## Heusler LuCu2In [Fm-3m]
DFT (r2SCAN) results
density: 10.12 g cm⁻³
E_compound − E_competing phases: 39 meV per atom
cohesive energy (E_coh): 3.98 eV/atom
DOS at the Fermi level: 0.33 per eV per atom

## DyCrO4 [I41/amd]
DFT (PBE) results
density: 5.73 g cm⁻³
E_compound − E_competing phases: -43 meV per atom
DOS at the Fermi level: 0.76 per eV per atom

## F6FeLiNa2 [Fm-3m]
r²SCAN+U results
density: 3.20 g cm⁻³
E_compound − E_competing phases: 52 meV per atom

## La2Os7 [R-3m], no spin
DFT (r2SCAN) results
density: 16.28 g cm⁻³
cohesive energy (E_coh): 7.00 eV/atom
DOS at the Fermi level: 1.44 per eV per atom

## Co3O(HPO4)(PO4)(OH) [P1]
r²SCAN+U results
density: 3.92 g cm⁻³

## AuBrI [P-1]
optB86b-vdW results
density: 6.98 g cm⁻³

## KPb2RbS3 [Cc]
r²SCAN+rVV10 results
density: 4.63 g cm⁻³
E_compound − E_competing phases: 3 meV per atom
cohesive energy (E_coh): 3.41 eV/atom

## Ba2MnO6Si [C2/c]
r²SCAN+U results
density: 5.23 g cm⁻³
E_compound − E_competing phases: 79 meV per atom

## Cl6FeMnRh [Pnn2]
r²SCAN+rVV10 results
density: 3.80 g cm⁻³
cohesive energy (E_coh): 3.59 eV/atom

## Br2Cl4Cs2Mn [I4/mmm]
r²SCAN+U+rVV10 results
density: 3.83 g cm⁻³
E_compound − E_competing phases: 41 meV per atom

## FeLiSe2 [Pc]
DFT (r2SCAN) results
density: 4.10 g cm⁻³
cohesive energy (E_coh): 3.48 eV/atom

## CoK3O4 [I-42m]
r²SCAN+U results
density: 2.77 g cm⁻³